Computed values

Q: What does r2SCAN ΔSCF on r2SCAN+rVV10 geometries give for a Cl atom (in Cl5Si2; bonded to Si, and to Hf of the surface; one of 2 alike) of the adsorbed product of the step O-H* + Si2Cl6 → O-Si(SiCl3)Cl2* + HCl (SiCl3 = trichlorosilyl) on hydroxylated monoclinic HfO2(-111) surface (2.3 terminal OH/nm², 2.3 bridging OH/nm²) (coverage 0.76 per nm²) (remark: not checked against measurements; the product may have lower forms)?
A: The Cl 2p3/2 core-level shift with respect to Si-bound Cl in gaseous Si2Cl6 is -2.41 eV, the ΔBE_initial(Cl 2p3/2) vs. Cl bonded to Si in Si2Cl6(g) is -0.94 eV and the core-hole screening part of the Cl 2p3/2 CLS relative to Cl bonded to Si in an isolated Si2Cl6 molecule is -1.47 eV.

Q: What does scalar-relativistic MP2 give for the isolated neutral Cu–Kr diatomic system (lowest electronic state found, head-on collision, by centre-of-mass energy) (remark: not checked against measurements)?
A: The closest-approach distance at 1 eV is 2.031 Å, the closest-approach distance at 3 eV is 1.783 Å, the closest-approach distance at 10 eV is 1.527 Å, the closest-approach distance at 30 eV is 1.285 Å, the closest-approach distance at 100 eV is 1.019 Å and the closest-approach distance at 300 eV is 0.803 Å.

Task: estimate the optB88-vdW//rev-vdW-DF2 result for the dissociation of adsorbed Si3H8 into adsorbed SiH3SiHSiH3 and adsorbed H on the Si-terminated (021) surface of C49-TiSi2 (indexed with a < c < b) (remark: not checked against measurements; an adsorbate has partly split).
Answer: energy of reaction with all species adsorbed separately -0.84 eV

Q: What does B3LYP-D4/C-PCM give for the first transition state in the aqueous cleavage of the Si-O bond of Si(CH3)2(CH2OC(O)(C(CH3)(=CH2)))-OCH3 by OH⁻ (3 further explicit waters, etchant at 1 mol/L, associative path; at this point: Si-O forms)?
A: The d(Si–O) for the bond to the leaving group is 1.706 Å, the imaginary frequency (absolute value) is 57 cm-1, the incipient Si–O bond length is 2.647 Å and the angle between the incoming and leaving groups at the reaction center is 174 deg.

Task: estimate the r2SCAN ΔSCF result for an O atom (neighbours Ga at 1.86 Å (which has 4 O), Ga at 1.86 Å (3 O), In at 2.11 Å (5 O); 2.97 Å from the defect) at interstitial H (charge -1; as H on metal; nearest metals Ga at 1.5 Å and In at 3.3 Å) in low-density a-InGaZnO4 model with ρ = 4.75 g·cm⁻³ (remark: not checked against measurements; a learned potential made the glass; usually not the lowest form at this charge; without the cell's charged background, about 0.2 eV higher per unit of positive charge).
Answer: O 1s BE shift vs. mean O BE of the defect-free film 0.14 eV

Q: What does r2SCAN+rVV10 give for one Cl2 molecule in amorphous phase of SiO2 (at one cell's bottleneck, in a ring of 7 Si and 7 O atoms, centred 2.2 Å from the nearest atom of the undisturbed glass, closest contact Cl to O 2.79 Å) (remark: not checked against measurements; a learned potential made the glass)?
A: The activation energy for permeation, from the gas phase to the top of the easiest path through the glass is 1.47 eV, the diffusion barrier (highest point on the lowest-barrier path through the glass, relative to the lowest-energy site) is 1.83 eV and the zero-point energy correction to the permeation barrier is 0.05 eV.

Q: What does DFT (r2SCAN) give for InP (F-43m) with Te on 3.12% of the P sites (6.1×10²⁰ cm⁻³) (periodic array of neutral dopants, at the undoped r2SCAN+rVV10 lattice, no spin-orbit coupling) (remark: not checked against measurements)?
A: The dopant scattering strength for electrons 0.90 eV from the band edge at scattering vector 0.93 Å⁻¹, as rms matrix element times cell volume is 53 eV Å³.

Task: estimate the rev-vdW-DF2 result for the surface reaction Al(N(CH3)2)2Cl(ads) → Al(N(CH3)2)2(ads) + Cl(ads) on Al3Sc(111) with mixed Al/Sc termination.
Answer: transition-state Al–Cl bond length for the bond being broken 2.81 Å, ν_imag of the transition state (magnitude, slab frozen) 67 cm-1, total net Bader charge of the adsorbed species in the TS geometry -0.74 e and ZPE correction to the forward barrier -0.06 eV

Q: What does ωB97M-V/C-PCM//B3LYP-D4 give for aqueous W-O scission with HF as the etching species (WO2(OH)-OWO2OH cluster for WO3) (3 further explicit waters, etchant at 1 mol/L, an alternative to the lowest path found, a path on which the metal first binds the new group) (remark: this method missed its lab check; the metal has fewer neighbors than in many solids, so may react far more easily than its film; the metal may hold too few waters; ωB97M-V's barriers on metals are below measured ones; forms with a further bridge, which can be much lower, were left out)?
A: The Δ‡G at 25 °C (greatest increase from the reactants or any preceding local minimum) is 60.2 kJ/mol.

Task: estimate the r2SCAN+rVV10 result for a lone Ti atom on free-standing trigonal-prismatic (1H) monolayer MoS2 with two O replacing the stacked S pair of one column (where it lands) (remark: this method missed its lab check).
Answer: out-of-plane distance from the center plane of the sheet 2.24 Å

Q: What does transition-state theory on PBE0-D3(BJ) give for the gas-phase reaction Al(iPr)3 + HF → Al(iPr)2F + C3H8 (remark: not checked against measurements; the reactants first form a complex; the barrier from the reactants' complex may be much higher)?
A: The base-10 logarithm of the per-molecule reaction rate in s⁻¹ at 200 °C and p(co-reactant) = 100 Pa is 5.1, the base-10 logarithm of the per-molecule reaction rate in s⁻¹ at 300 °C and p(co-reactant) = 100 Pa is 4.6 and the base-10 logarithm of the per-molecule reaction rate in s⁻¹ at 400 °C and p(co-reactant) = 100 Pa is 4.3.

Task: estimate the rev-vdW-DF2 result for C2H2* dissociation to 2 CH* on Ru(0001) pre-covered with 3.9 O atoms/nm² (1.02 nm² cell) (remark: this method missed its lab check on clean surfaces' barriers).
Answer: barrier height from the adsorbed reactant to the transition state 0.89 eV, reverse Ea relative to isolated adsorbed products 0.86 eV and TS energy shift, covered minus clean surface, gas-referenced 0.61 eV

Task: estimate the DD-RSH-CAM result for La_{Ge} in triclinic Ge4Se3S (No. 2) (an ordered alloy, on the 2i site with 1 S + 2 Se neighbours at a mean 2.53 Å) (remark: a further charge may be stable; this method missed its lab check).
Answer: maximum stable charge state 1 e and lowest stable net charge 0.00 e

Task: estimate the B2GP-PLYP-D3(BJ)//ωB97X-D3(BJ) result for the gas-phase dissociative electron attachment e⁻ + TeMe(vinyl) → TeMe⁻ + C2H3 (remark: not checked against measurements).
Answer: 0 K thermochemical threshold energy 1.03 eV

Task: estimate the PBE0-D3(BJ) result for the gas-phase reaction Sr(acac)2 → Sr(acac) + acac (acac: acetylacetonato).
Answer: initial-state Sr-O bond length for the ligand that is lost 2.374 Å, total Wiberg-Mayer bond index to the leaving ligand 0.28, atoms-in-molecules (AIM) charge on the leaving ligand in the reactant -0.86 e and electronic dissociation energy to unrelaxed fragments 539 kJ/mol

Task: estimate the PBE0-D3(BJ)//ωB97X-D3(BJ) result for H atom loss from gaseous AlH(AsH3) to form Al(AsH3) (remark: not checked against measurements; the neutral has a lower form).
Answer: bond cleavage energy at 0 K 2.82 eV

Task: estimate the B2GP-PLYP-D3(BJ)//ωB97X-D3(BJ) result for gaseous PF4 (name: phosphorus tetrafluoride) (remark: not checked against measurements).
Answer: first vertical ionization energy 10.72 eV, AIE 7.54 eV, electron affinity (vertical) 1.55 eV, adiabatic electron affinity (EA_a) 2.98 eV and anion vertical electron detachment energy (VEDE) 4.32 eV

Task: estimate the transition-state theory on r2SCAN+rVV10 result for the reaction SiH3Cl(g) → SiH2Cl* + H* (dissociative adsorption) at two bonded surface atoms (bare Si and bare Si) on otherwise H-terminated Si(110) (1.25 nm² cell) (remark: this method missed its lab check on barriers).
Answer: log rate (base 10, s⁻¹ per free site) with the gas at 1 Torr as the initial state, at 400 °C 2.9, log rate (base 10, s⁻¹ per free site) with the gas at 1 Torr as the initial state, at 600 °C 2.6, log rate (base 10, s⁻¹ per free site) with the gas at 1 Torr as the initial state, at 800 °C 2.5, log rate (base 10, s⁻¹ per free site) with the gas at 1 Torr as the initial state, at 1000 °C 2.4, lg(k/s⁻¹), adsorbed state → TS, at 400 °C 10.9 and lg(k/s⁻¹), adsorbed state → TS, at 600 °C 11.1

Task: estimate the PBE0-D3(BJ)//ωB97X-D3(BJ) result for the gas-phase dissociation SnCp(OH) → SnCp + OH (remark: not checked against measurements).
Answer: bond cleavage energy at 0 K 3.90 eV

Q: What does r2SCAN+rVV10 give for the reaction HfCp2Cl2 → Hf(C5H5)Cl2* + C5H5* (HfCp2Cl2 = dichlorobis(cyclopentadienyl)hafnium) on clean TiN(100) surface (1.16 nm² cell) (remark: not checked against measurements)?
A: The energy of the adsorbed products relative to the separated reactants, with surface annealing is -2.23 eV.

Task: estimate the DFT (r2SCAN) result for Ga migration by the interstitial mechanism in monoclinic ZrO2 (P21/c) (path: the lowest for long-range travel along one line, charge +1) (remark: not checked against measurements).
Answer: migration barrier 2.66 eV

Task: estimate the ωB97X-D3(BJ) result for the pre-reactive complex in the gas-phase reaction of MoOCl4 with Si(OCH3)(OSiH3)3 to give MoO(CH3O)Cl3 and SiCl(OSiH3)3 (singlet; second reactant: a molecular model of a methoxy group; surface modeled: silica).
Answer: length of the Mo–Cl bond that is cleaved in the reaction 2.31 Å, Mayer bond index of the Mo-Cl bond that the reaction cleaves 0.99, length of the Si–O bond that is cleaved in the reaction 1.67 Å, Mayer bond index of the Si-O bond that the reaction cleaves 0.99, r(Mo–O) for the bond made in the reaction 2.48 Å and Mayer bond order of the Mo–O bond formed in the reaction 0.16

Q: What does DFT (r2SCAN) give for wurtzite Al0.67Sc0.33N with 8.33% In on the cation sublattice (stress-free, one quasi-random Al28Sc16In4N48 cell, uniform polarization reversal through the layered hexagonal structure) (remark: not checked against measurements)?
A: The polarization reversal barrier is 112.1 meV per formula unit, the energy of the switched state relative to the initial state, with the dopant sites unchanged is 3.7 meV per formula unit and the spontaneous polarisation along c, taken as half the switched charge is 110.9 μC/cm².

Task: estimate the r2SCAN-D4//ωB97X-D3(BJ) result for dissociative electron ionisation of isolated Co(SiCl3)(CO)3 (products: Co(CO)3, SiCl3⁺, 2 e⁻) (remark: not checked against measurements; the double hybrid and the other functionals disagree).
Answer: 0 K thermochemical threshold energy 10.40 eV